| Formula | System | Theory | Remark | Harmonic wavenumber [cm-1] |
|---|---|---|---|---|
| amorphous SiO2 slab bearing 4.1 OH per square nanometer of surface | band of the antisymmetric Si-O stretch of O bonded to two Si (the lower in wavenumber of 2 such; one mode per cell) at the reacting site after the step O-H* + O-SiMe2(NMe2)* → (O)2SiMe2* + HNMe2 (earlier: SiMe2(NMe2)2 binds at O-H and loses NMe2 as HNMe2), lateral cell size 1.5 nm² | PBEsol | such values missed their lab check in r2SCAN+rVV10; one small patch, and a learned potential made the glass; the product may have lower forms | 918 |